1. Cs4B9S9(1-10) slab [P-1, no. 2], S termination above Cs: DFT-r2SCAN outward relaxation of surface S atoms relative to the slab center -0.08 angstrom
2. Bi3SbTe6 [P21/m, no. 11], Bi vacancy, Wyckoff site 2e at 0.42, 0.25, 0.86, growth conditions giving the lowest defect formation energy: r2SCAN+rVV10 with HSE06 band edges (remark: further charges may be stable) formation energy (charge +3, Fermi level at VBM) -0.03 eV, formation energy (charge +1, Fermi level at VBM) 0.45 eV, formation energy (charge -1, Fermi level at VBM) 1.46 eV, formation energy (charge -2, Fermi level at VBM) 2.20 eV, formation energy (charge -3, Fermi level at VBM) 2.27 eV
3. GeSiS3 [P21/c], (100) surface, ending in S over Si: r2SCAN+rVV10 cleavage energy per unit area 18.2 meV/Å², direction-averaged surface stress (tensile positive) 0.0 N/m
4. kotoite (magnesium orthoborate), B vacancy: r2SCAN with HSE06 band edges (remark: further charges may be stable) charge-state transition level (2−/3−) referenced to the VBM 4.77 eV, charge-state transition level (2−/3−) under the CBM 2.50 eV
5. Ge2SiS4 [P21/c, no. 14], S on the Ge site, 4e (0.03, 0.17, 0.28): r2SCAN+rVV10 with HSE06 band edges charge-state transition level (2+/0) referenced to the VBM 0.40 eV, charge-state transition level (2+/0) under the CBM 2.64 eV, charge-state transition level (0/2−) referenced to the VBM 1.42 eV, charge-state transition level (0/2−) under the CBM 1.63 eV
6. ordered Mg0.2Cd0.8S [R3m, no. 160], N on the S site, position 3a, x/a = 0, y/b = 0, z/c = 0.35: DFT-HSE06 charge-state transition level (2+/+) referenced to the VBM 0.32 eV, charge-state transition level (2+/+) under the CBM 2.07 eV, charge-state transition level (+/−) referenced to the VBM 0.56 eV, charge-state transition level (+/−) under the CBM 1.83 eV
7. Sr2FePtO6 [P21/c, no. 14]: r2SCAN+U saturation magnetisation μ_0M_s 0.57 T, P(EF) -98 %
8. theta-alumina, Ga on the Al site adjacent to Si on the Al site: DFT-HSE06 binding energy of the complex for Ga(Al)^× + Si(Al)^• ⇌ (Ga(Al)-Si(Al))^• (positive if bound) 0.03 eV, binding energy of the complex for Ga(Al)^× + Si(Al)′ ⇌ (Ga(Al)-Si(Al))′ (positive if bound) 0.83 eV
9. VGa(101) slab [P4/mmm, no. 123], VGa termination above VGa: DFT-r2SCAN direction-averaged surface stress (tensile positive) 2.5 N/m
10. AlP0.108As0.892 [F-43m, no. 216], statistically disordered mixed crystal: DFT-HSE06 theoretical Eg^SOC 2.00 eV, theoretical min. direct Eg (sampled k-points) 3.00 eV, theoretical bowing parameter b of the energy gap 0.21 eV
11. Ni3Sb(010) slab [Pmmn, no. 59], half a plane of Ni termination above NiSb: DFT-r2SCAN outward relaxation of surface Ni atoms relative to the slab center -0.32 angstrom
12. KCdSb [P4/nmm, no. 129], Sb vacancy: r2SCAN+rVV10 with HSE06 band edges (remark: further charges may be stable) charge-state transition level (+/0) referenced to the VBM 0.36 eV, donor ionization energy (+/0) 0.01 eV